Q: What does r2SCAN give for Ti4WGa3 in P4/mmm?
A: The E$_{f}$ is -0.40 eV atom⁻¹.

Q: What does PBEsol give for BiEu$_{2}$Na$_{3}$S$_{6}$ in C2/m?
A: The E$_{f}$ is -1.35 eV atom⁻¹.

Q: What does HSE06 give for AsBa$_{2}$O$_{6}$Sb in Fm$\bar{3}$m?
A: The E$_{f}$ is -1.92 eV atom⁻¹.

Q: What does PBEsol give for Al$_{4}$Ga$_{2}$La in Cmmm?
A: The E$_{f}$ is -0.30 eV atom⁻¹.